Simulation summary

HSE gives a single N-for-O substitution in an amorphous oxide with cation composition In:Ga:Zn = 3:2:1 (in place of an O atom that had two Ga neighbors at 1.85 and 1.88 Å and one In neighbor at 2.20 Å) (remark: a learned potential made the glass; not checked against measurements, and a related check on crystals missed; one site in one model) an ε(+1/−1) − E_v of 1.81 eV.
DD-RSH-CAM gives Bi on Si's site in Si2ON2 (space group Cmc21) (remark: spin-orbit coupling matters here, and is left out; the host's gap may be too wide; this method missed its lab check) an ε(+1/0) − E_v of 3.02 eV, an E_c − ε(+1/0) of 5.08 eV, an ε(0/−1) − E_v of 3.58 eV, an E_c − ε(0/−1) of 4.53 eV, an ε(−1/−4) − E_v of 6.86 eV and an E_c − ε(−1/−4) of 1.25 eV.
HSE predicts that a P dopant on an O site in ZnO (zinc oxide) (remark: the host's gap may be too narrow; not checked against measurements) has an ε(+4/+3) − E_v of 1.39 eV, an E_c − ε(+4/+3) of 1.15 eV, an ε(+3/+1) − E_v of 1.39 eV, an E_c − ε(+3/+1) of 1.15 eV, an ε(+1/0) − E_v of 1.43 eV and an E_c − ε(+1/0) of 1.12 eV.
HSE predicts that a Ge dopant on a Hf site in ordered Hf₀.₅Zr₀.₅O₂ (space group P2₁, no. 4) (alloy with ordered site occupancies) (remark: the host's gap may be too narrow) has an ε(0/−2) − E_v of 3.88 eV and an E_c − ε(0/−2) of 1.86 eV.
r²SCAN gives interstitial O in amorphous Ga-Zn oxide (Ga:Zn = 1:2) (at a site where it rests at charge 0 as a peroxide ion, with O bonded to Ga at 1.89 Å, Zn at 2.03 Å, and O bonded to Zn at 2.05 Å, Zn at 2.23 Å, Zn at 2.24 Å) (remark: a learned potential made the glass; not checked against measurements, and a related check on crystals missed; one site in one model) an ε(0/−2) − E_v of 0.41 eV.
HSE predicts that Sn_i (intralayer) in free-standing monolayer 1T-SnS₂ (remark: the same atoms are lower as another defect; such values missed their lab check) has an ε(+2/+1) − E_v of 1.29 eV, an E_c − ε(+2/+1) of 1.24 eV, a (+2/+1) charge transition level relative to the vacuum level of -6.15 eV, an ε(+1/0) − E_v of 1.62 eV, an E_c − ε(+1/0) of 0.91 eV and a (+1/0) charge transition level relative to the vacuum level of -5.83 eV.
DD-r2SCAN predicts that a substitutional Mn atom in cubic diamond (C) (lowest-energy structure taken separately for each charge) has an ε(0/−1) − E_v of 3.23 eV, a pressure coefficient of the (0/-1) transition level relative to the valence band maximum of 2 meV/GPa and a d[E_C − ε(0/-1)]/dP of 4 meV/GPa.
dielectric-dependent range-separated hybrid r2SCAN predicts that Ti-substitutional Nb in freestanding ML TiS₃ (remark: such values missed their lab check) has an ε(+1/0) − E_v of 0.61 eV, an E_c − ε(+1/0) of 0.90 eV and a (+1/0) charge transition level relative to the vacuum level of -5.42 eV.
DD-RSH-CAM gives a Pd dopant on a B site in h-BN (remark: less sure for a partly filled d or f shell) an ε(−2/−3) − E_v of 5.94 eV and an E_c − ε(−2/−3) of 0.79 eV.
DD-r2SCAN gives a Zr dopant on a Si site in beta-Si₃N₄ (space group P6₃/m, no. 176) (lowest-energy structure taken separately for each charge) (remark: not checked against measurements) an ε(0/−1) − E_v of 5.08 eV, a pressure coefficient of the (0/-1) transition level relative to the valence band maximum of 10 meV/GPa and a d[E_C − ε(0/-1)]/dP of 4 meV/GPa.
r2SCAN with HSE06 band edges predicts that interstitial Cl in Cu2O (space group Pn-3m) (remark: a lower state may be missing; spin-orbit coupling matters here, and is left out; the carriers probably lie mostly on the host's atoms) has an ε(0/−1) − E_v of 1.25 eV and an E_c − ε(0/−1) of 0.79 eV.
dielectric-dependent range-separated hybrid r2SCAN gives Ir on Pd's site in free-standing monolayer PdS2 (pentagonal) (remark: such values missed their lab check) an ε(+1/0) − E_v of 0.26 eV, an E_c − ε(+1/0) of 2.50 eV, a (+1/0) charge transition level relative to the vacuum level of -6.27 eV, an ε(0/−1) − E_v of 1.92 eV, an E_c − ε(0/−1) of 0.84 eV and a (0/-1) charge transition level relative to the vacuum level of -4.61 eV.
HSE predicts that a Cd dopant on a Si site in 4H-SiC (lowest-energy structure taken separately for each charge) (remark: not checked against measurements) has an ε(0/−1) − E_v of 1.04 eV, a pressure coefficient of the (0/-1) transition level relative to the valence band maximum of 3 meV/GPa and a d[E_C − ε(0/-1)]/dP of -1 meV/GPa.
r2SCAN+rVV10 predicts that Fe_ad on free-standing ML 2H-WS₂ (remark: such values missed their lab check) has an ε(+1/0) − E_v of 1.01 eV, an E_c − ε(+1/0) of 0.96 eV and a (+1/0) charge transition level relative to the vacuum level of -4.94 eV.
DD-r2SCAN predicts that a complex of a substitutional B atom and a substitutional In atom in Si (net spin moment: 1 μB for charge -1, 0 μB for charge -2) (remark: the pair isn't bound at some charges) has an ε(−1/−2) − E_v of 0.64 eV and an E_c − ε(−1/−2) of 0.51 eV.
DD-RSH-CAM predicts that a Cr dopant on a La site in hexagonal La₂O₃ (remark: less sure for a partly filled d or f shell; r2SCAN misplaces the host's 4f levels; the host's gap may be too wide; this method missed its lab check) has an ε(+3/+2) − E_v of 0.82 eV, an E_c − ε(+3/+2) of 5.46 eV, an ε(+2/+1) − E_v of 1.24 eV, an E_c − ε(+2/+1) of 5.04 eV, an ε(+1/0) − E_v of 2.92 eV and an E_c − ε(+1/0) of 3.36 eV.
dielectric-dependent range-separated hybrid r2SCAN predicts that intralayer interstitial Mo in free-standing monolayer MoSe₂ (2H phase) (remark: the defect holds the carrier little better than the perfect sheet does; the same atoms are lower as another defect; such values missed their lab check) has an ε(−1/−2) − E_v of 2.60 eV, an E_c − ε(−1/−2) of -0.17 eV and a (-1/-2) charge transition level relative to the vacuum level of -3.38 eV.
G0W0 from r2SCAN + r2SCAN+rVV10 relaxation energies gives a Ge dopant on a W site in 2H-WSe₂ (remark: a lower state may be missing; a doubtful quasiparticle; not converged with the cell's size; not checked against measurements) an ε(+1/0) − E_v of 0.13 eV.
DD-RSH-CAM predicts that a K dopant on a Hf site in o-HfO₂ (space group Pca2₁, no. 29) (remark: a charge may not be stable) has an ε(−1/−2) − E_v of 2.35 eV, an E_c − ε(−1/−2) of 4.75 eV, an ε(−2/−3) − E_v of 2.42 eV and an E_c − ε(−2/−3) of 4.68 eV.
HSE predicts that an O dopant on a N site in ordered Ga₀.₁₂₅Al₀.₈₇₅N (space group Cm, no. 8) (ordered alloy, site 4b, coordination 3 Al + 1 Ga, mean host bond length 1.90 Å) (remark: a lower state may be missing; the host's gap may be too narrow; this method missed its lab check) has an ε(+1/−1) − E_v of 4.54 eV and an E_c − ε(+1/−1) of 0.69 eV.
r2SCAN with HSE06 band edges + a hydrogenic model with r2SCAN's band mass predicts that a Hf dopant on a Zn site in Zn₂SnO₄ (zinc tin oxide) (space group P4₁22, no. 91) (Wyckoff 4a site, 6-fold coordinated by O, mean neighbour distance 2.13 Å) (remark: spin-orbit coupling matters here, and is left out; less sure for a partly filled d or f shell; the host's gap may be too narrow) has an ε(+2/+1) − E_v of 3.16 eV, an E_c − ε(+2/+1) of 0.11 eV, an ε(+1/0) − E_v of 3.24 eV and an E_c − ε(+1/0) of 0.03 eV.
G0W0 from r2SCAN + r2SCAN relaxation energies predicts that Zn in an interstitial position in baddeleyite (ZrO₂) (remark: a lower state may be missing; the host's gap may be too narrow; not converged with the cell's size; not checked against measurements) has an ε(+2/0) − E_v of 4.27 eV.
r2SCAN with HSE06 band edges gives a Hg dopant on a Ga site in GaN (gallium nitride) (remark: the host's gap may be too narrow; this method missed its lab check) an ε(0/−1) − E_v of 0.93 eV and an E_c − ε(0/−1) of 2.28 eV. As measured, GaN (wurtzite, P63mc) has a defect level above the valence band of 0.41 eV (for Hg, acceptor, Ga site) and a defect level above the valence band of 0.41 eV (for Hg, acceptor, Ga site, first of two levels).
HISS predicts that a complex of a lattice vacancy and F in an interstitial position in Ge (net spin moment: 1 μB for charge 0, 2 μB for charge -1) (remark: the spin is unsure; this method missed its lab check) has an ε(0/−1) − E_v of 0.44 eV and an E_c − ε(0/−1) of 0.62 eV.
r2SCAN with HSE06 band edges predicts that Se on O's site in anatase TiO2 (space group I41/amd) (remark: the host's gap is unsure) has an ε(+2/0) − E_v of 2.41 eV and an E_c − ε(+2/0) of 1.22 eV.
HSE gives Sc-for-Mo substitution in a freestanding 2H-phase MoTe₂ monolayer (remark: such values missed their lab check) an ε(−1/−2) − E_v of 1.40 eV, an E_c − ε(−1/−2) of 0.17 eV and a (-1/-2) charge transition level relative to the vacuum level of -3.82 eV.
HSE gives O interstitial in amorphous In-Ga-O (In:Ga = 3:1) (local structure when q = 0: peroxide unit, one O bound to Ga/In/In at 2.07/2.25/2.61 Å, the other to In/In at 2.05/2.19 Å) (remark: a learned potential made the glass; not checked against measurements, and a related check on crystals missed; one site in one model) an ε(0/−2) − E_v of 1.76 eV.
r2SCAN+rVV10 with HSE06 band edges predicts that P on Al's site in AlSb (space group F-43m) (remark: spin-orbit coupling matters here, and is left out) has an ε(+2/+1) − E_v of 0.33 eV, an E_c − ε(+2/+1) of 1.43 eV, an ε(+1/0) − E_v of 0.77 eV, an E_c − ε(+1/0) of 0.98 eV, an ε(0/−1) − E_v of 1.62 eV and an E_c − ε(0/−1) of 0.13 eV.
DD-RSH-CAM gives interstitial N in CuAu-ordered GaAlAs2 (space group P-4m2) (an ordered alloy) (remark: a lower state may be missing; this method missed its lab check) an ε(+1/0) − E_v of 0.14 eV, an E_c − ε(+1/0) of 1.90 eV, an ε(0/−1) − E_v of 1.03 eV and an E_c − ε(0/−1) of 1.00 eV.
HSE06 (relaxed in HSE06) predicts that interstitial O in amorphous In-Ga-Zn oxide (In:Ga:Zn = 5:1:6) (at a site where it rests at charge 0 as a peroxide ion, with O bonded to Zn at 2.15 Å, In at 2.26 Å, Zn at 2.45 Å, and O bonded to Zn at 2.01 Å, In at 2.23 Å, Ga at 2.32 Å) (remark: a learned potential made the glass; not checked against measurements, and a related check on crystals missed; one site in one model) has an ε(0/−2) − E_v of 1.72 eV.
DD-r2SCAN gives a Be vacancy in wurtzite BeO (space group P6₃mc, no. 186) (lowest-energy structure taken separately for each charge) (remark: not checked against measurements) an ε(0/−1) − E_v of 2.98 eV, a pressure coefficient of the (0/-1) transition level relative to the valence band maximum of 3 meV/GPa and a d[E_C − ε(0/-1)]/dP of 48 meV/GPa.
HISS gives a complex of a Ga-on-Zn antisite defect and an O vacancy in InGaZnO₄ (indium gallium zinc oxide) (space group P2/m, no. 10) (no cation disorder, O site with first shell of 3 In + 1 Zn at mean distance 2.12 Å, net spin moment 0 μB in charge state +3 and 1 μB in charge state +2) (remark: one charge is never the lowest (negative U); the pair isn't bound at some charges; this method missed its lab check) an ε(+3/+2) − E_v of 3.15 eV and an E_c − ε(+3/+2) of 0.90 eV.